Simulation summary

Q: What does transition-state theory on HSE06-D3(BJ)//r2SCAN+rVV10 give for the reaction [C2H3O2]* + HfCp2Cl2 → Cl* + [C2H3O2]Hf(C5H5)2Cl* (HfCp2Cl2 = dichlorobis(cyclopentadienyl)hafnium) at a full inhibitor layer of acetic acid (bound by AcOH + OH* → C2H3O2* + H2O; 6.7 per nm²) on amorphous HfO2 with 6.7 OH per nm² (1.19 nm² cell, gas at 10 Pa) (remark: not checked against measurements; a higher saddle may lie on the way; an unconfirmed saddle; in the adsorbed product the ligand only bridges to the surface; one patch of a glass that a learned potential made; with estimated vibrations)?
A: The log10 of the reverse rate constant in s⁻¹ (250 °C) is 10.8.

Q: What does DFT (LDA) give for rutile TiO2 with 1 In for Ti and 1 P for Ti in 8 formula units (lowest arrangement found, stress-free, space group Cm) (remark: not checked against measurements)?
A: The calculated band gap is 2.08 eV.

Q: What does PBEsol ΔSCF on r2SCAN geometries give for a Hf atom (bonded to 6 O at 2.04 to 2.31 Å; 2.7 Å into the monoclinic HfO2(010) from the electrode's outer plane) in a stack of monoclinic HfO2(010) film with Mo(110) top and bottom electrodes and 5.6 × 10¹⁴ cm⁻² of extra oxygen (remark: atoms' shifts narrowly missed their lab check; one small model of the interface; a final state screened by an electron from the metal, up to 1 eV under the poorly screened one; the oxide's binding energies are probably too high)?
A: The difference of the Hf 4f binding energy from that of gaseous HfF4 (the solid's counted from the Fermi level, and the gas's from the vacuum level) is -8.99 eV.

Task: estimate the B3LYP-D4/C-PCM result for the breaking of the germanium-germanium bond in GeH2(OH)-GeH3 (a molecular model of germanium) by liquid water (pure water, 3 explicit water molecules added, direct reaction, no adduct formed) (remark: this method missed its lab check; ωB97M-V's barriers for Ge and SiGe are far above those from measured etch rates).
Answer: Gibbs energy rise at 25 °C (between the two points that set ωB97M-V's barrier) 152.8 kJ/mol

Task: estimate the r2SCAN+rVV10 result for the reaction [C11H19O2]* + Ru(tmm)(CO)3 → [C11H19O2]Ru(tmm)(CO)2* + CO (Ru(tmm)(CO)3 = tricarbonyl(trimethylenemethane)ruthenium) at a full inhibitor layer of 2,2,6,6-tetramethyl-3,5-heptanedione (enol) (bound by Hthd → C11H19O2* + ½ H2; 1.9 per nm²) on clean ruthenium (0001) surface (surface cell area 1.57 nm²) (remark: an unconfirmed saddle).
Answer: reacting Ru-O distance at the transition state 2.77 Å and reacting Ru-C distance at the transition state 2.77 Å

Task: estimate the r2SCAN+rVV10 on rev-vdW-DF2 geometries result for an ordered monolayer of the amine C18H39N (R-NH2 → RNH2*, R = octadecyl) on bare Mo(110) substrate (surface density 4.09 molecules per nm², 2 in each cell) (remark: not checked against measurements).
Answer: reaction energy per molecule (from the uncoated surface and the gas, negative if favourable) -2.63 eV and work function of the uncoated surface 4.77 eV

Task: estimate the PBE0-D3(BJ)//ωB97X-D3(BJ) result for dissociative electron attachment to gas-phase FeOF yielding F⁻ and FeO (remark: not checked against measurements; a ground state's spin is unsure).
Answer: thermochemical threshold energy at 0 K 1.68 eV

Task: estimate the ωB97X-D3(BJ) result for gaseous Al(MeCp) (name: (methylcyclopentadienyl)aluminium).
Answer: Hirshfeld charge on the Al atom 0.07 e and Hirshfeld charge on the methylcyclopentadienyl ligand -0.07 e